DFT results

Crystal  Space group  Method  Largest principal Born charge of V [e]
triclinic bismuth manganese vanadium oxide BiMnVO5  P-1, no. 2  derived from Berry phases for the Born charges (r²SCAN+U)  4.47
monoclinic strontium vanadium oxide Sr2V3O9  Cc, no. 9  derived from Berry phases for the Born charges (r²SCAN+U)  5.53